Computed values

formula; symmetry; case; functional; result; experimental value
Y2Mg2O5; P-1; no spin; r²SCAN+U; theoretical energy band gap 4.30 eV; -
Th₃Ni₃Bi₄; I-43d, cubic; temperature: 300; r2SCAN; "largest eigenvalue of κ_lat (r2SCAN, phonon BTE, T = 300 K) 3.70 W/(m·K); κL (avg., isotopically pure, 300 K, r2SCAN-BTE) 3.79 W/(m·K); four-phonon (4ph) share of scattering among the phonons responsible for heat transport at 300 K from the Peierls–Boltzmann equation in r2SCAN 6.5 %; r2SCAN BTE mean free path Λ50 at 50% thermal conductivity accumulation at 300 K 41.2 nm; BTE-calculated LTC along the a axis at 300 K using r2SCAN 3.70 W/(m·K); κL along b at 300 K (r2SCAN, phonon BTE) 3.70 W/(m·K)"; -
cesium perchlorate; Pnma, orthorhombic; no spin; r2SCAN; heat of formation -0.75 eV per atom; CsClO4 (rhomb, Pnma): formation enthalpy -437.2 kJ/mol (298 K)
Hf₂Se₅; Cmcm, orthorhombic; -; r²SCAN+rVV10; heat of formation -1.26 eV per atom; -
Hf₂V₂C₃; C2/m, monoclinic; -; r2SCAN; magnetic moment 0.00 μB per atom; -
TaB₆; P3m1, trigonal; no spin; r2SCAN; "density 6.75 g/cc; atomisation energy per atom 6.69 eV per atom; electronic DOS g(EF) 0.095 per eV per atom"; -
FeCrTe₅; P2₁/c, monoclinic; -; r²SCAN+rVV10; "density 6.74 g/cc; energy above the convex hull of competing phases 39 meV/atom; electronic DOS g(EF) 0.12 per eV per atom"; -
silica; C2/m, monoclinic; -; r²SCAN+U+rVV10; bulk modulus 33 GPa; SiO2 (amorphous): bulk modulus 37.8 GPa (298 K)
CuIn₂Ge₂N₅; Pna2₁, orthorhombic; -; r2SCAN; heat of formation -0.05 eV per atom; -
bismuth vanadate; C222₁, orthorhombic; -; r2SCAN; theoretical Eg (direct) 3.15 eV; -
Ca₂CuIn; Pmmn, orthorhombic; -; r2SCAN; volume per atom 27.3 Å^3/atom; -
YAl₃Se₆; P-31m, trigonal; -; r²SCAN+rVV10; heat of formation -1.25 eV per atom; -
Ba₂Ti₅ReO₁₄; R-3m, rhombohedral; -; r²SCAN+U; "maximum local moment m_max 1.22 μ_B; saturation magnetisation μ_0M_s 0.00 T; energy by which FM order is favored over the best competing order -142 meV per magnetic atom"; -
Ti₅MoSn₂; P-4m2, tetragonal; -; PBEsol; heat of formation -0.30 eV per atom; -
Cu2O3; C2/m; -; r2SCAN; volume per atom 9.9 Å^3/atom; -
Rb₇Mn₂I₁₁; Cc, monoclinic; -; r²SCAN+U+rVV10; volume per atom 46.5 Å^3/atom; -
BiNbO3(O2); P21/c; -; r²SCAN+rVV10; heat of formation -1.86 eV per atom; -
In₂Hf₂(Se₂)(P₂Se₆)Se₄; C2/m, monoclinic; -; r²SCAN+rVV10; magnetic moment 0.00 μB per atom; -
AgNiF4; I41md; -; r2SCAN; "density 5.32 g/cc; energy above the convex hull of competing phases 24 meV/atom; atomisation energy per atom 3.59 eV per atom"; -
calcium carbide; I4/mmm, tetragonal; compare: mixture; LDA against the same mixture relaxed again; LDA energy relative to the mixture of competing phases 250 meV/atom; -
ErFe₄Si₂; Pnnm, orthorhombic; -; r2SCAN; "elastic shear modulus 77 GPa; elastic modulus (E) 195 GPa"; -
GdRuO₄; Pca2₁, orthorhombic; -; r2SCAN; bulk modulus 164 GPa; -
Ga2AlSbTe6; P21/c; -; r²SCAN+rVV10; volume per atom 32.8 Å^3/atom; -
NaMoRe2O6; P-1; -; r²SCAN+rVV10; heat of formation -1.82 eV per atom; -